- Sn2Ge3Si7 in Cm: LAK density of states within about 0.4 eV of the Fermi energy 0.149 states/eV per atom
- WReS4 in Pm: DFT (LDA) density of states within about 0.4 eV of the Fermi energy 0.312 states/eV per atom
- ordered ZrMo0.5W0.5Si4 in C222: PW91 density of states within about 0.4 eV of the Fermi energy 0.312 states/eV per atom
- CoPt3Si8 in Cmmm, +3% uniaxial deformation along [001]: DFT-PBE density of states within about 0.4 eV of the Fermi energy 0.207 states/eV per atom, axial stress under uniaxial loading (tensile positive) 3.431 GPa
- ordered TiRuAs0.5P0.5 in P-6: DFT-PBEsol density of states within about 0.4 eV of the Fermi energy 0.686 states/eV per atom
- Hf2ZrNbO8 in Amm2: DFT-PBEsol (remark: doubtful) density of states within about 0.4 eV of the Fermi energy 0.305 states/eV per atom
- ordered Hf0.5Ti0.5NbO4 in Pm, +1.2% uniaxial deformation along [100]: DFT-PBEsol density of states within about 0.4 eV of the Fermi energy 0.452 states/eV per atom, total energy per atom referenced to zero strain 0.613 meV atom⁻¹, axial stress under uniaxial loading (tensile positive) 1.595 GPa
- TiTa3Co8 in P3m1, +1.5% uniaxial strain along [0001]: DFT-PBEsol density of states within about 0.4 eV of the Fermi energy 1.436 states/eV per atom, total energy per atom referenced to zero strain 3.099 meV atom⁻¹, axial stress under uniaxial loading (tensile positive) 5.530 GPa
- PtPb4 in Ccce, lattice fixed to that of PtSn4: DFT-r2SCAN (remark: doubtful) density of states within about 0.4 eV of the Fermi energy 0.357 states/eV per atom
- Pb3C2Ge in P21: DFT-PBE density of states within about 0.4 eV of the Fermi energy 0.223 states/eV per atom
- RuCo2NiSi8 in P2/m, (001)-plane biaxial strain: +1%: SCAN (remark: doubtful: the average over energy may be far from the value at the Fermi level itself, and can even change the other way) density of states within about 0.4 eV of the Fermi energy 0.317 states/eV per atom
- PbPt2S2Te in P-4m2: DFT-PBE (remark: doubtful) density of states within about 0.4 eV of the Fermi energy 0.268 states/eV per atom